Computed values

HSE06 hybrid DFT gives neutral Ir on the Ca site in Ca2IrO4 (Cmmm) (28-atom host supercell) a density of states N(E) averaged over approximately E_F ± 0.4 eV of 0.201 states/eV per atom.

r2SCAN meta-GGA predicts that the (100) surface of Mg2IrZn2 (C2/c) (9.1 Å film) has a mean nearest-neighbour (NN) spacing of 2.628 angstrom, a separation of the film's two opposite outermost atomic planes of 7.789 angstrom and a smallest interatomic separation of 2.601 angstrom.

r2SCAN+D3(BJ) gives the (010) surface of Ag2Te3 (Immm) (d_slab = 8.7 Å) a calculated VBM–CBM gap of 0.00 eV.

DFT (PBEsol) predicts that Ba6O5F (C2/m) has a V/N of 20.6 Å^3/atom.

r2SCAN meta-GGA gives an In-for-Sn substitution in Pb4SnSeTe4 (R-3m) (on 1 of 4 sublattice sites) a lattice constant a of 4.534 angstrom, a c-axis length of 55.80 angstrom, an average distance from the dopant site to its 6 nearest neighbors of 3.170 angstrom and a per-atom volume change ΔV/V_0 of -0.354 %.

DFT (PBEsol) predicts that TiNb2Mo4Al (R-3m) has an elastic stiffness c33 of 323.2 GPa, an elastic stiffness c44 of 59.10 GPa, an isotropic Poisson ratio (VRH) of 0.363, a speed of sound (longitudinal, polycrystalline) of 5.842 km s⁻¹, a polycrystalline transverse sound velocity of 2.706 km s⁻¹ and a Debye temperature from elastic constants of 362.2 K.

r2SCAN meta-GGA predicts that an Ag-for-Mo substitution in Mo3Se4 (R-3) (on 1 of 12 sublattice sites) (remark: doubtful: the k-mesh, or the interpolation on it, may be too coarse) has a per-atom volume change ΔV/V_0 of -1.223 %.

MS1 predicts that the (10-10) surface of KScSe2 (P-3m1) (d_slab = 13.6 Å) has a calculated VBM–CBM gap of 2.20 eV.